## MgGa5O8 (F-43m)
MACE-MPA-0 (machine-learned potential) results
formation energy per atom: -2.06 eV atom⁻¹

## pyrite-type TiO2 (Pa-3)
OFR2 results
formation energy per atom: -2.99 eV atom⁻¹
experiment: TiO2 (phase not stated): formation enthalpy = -939.7 kJ/mol (298.15 K)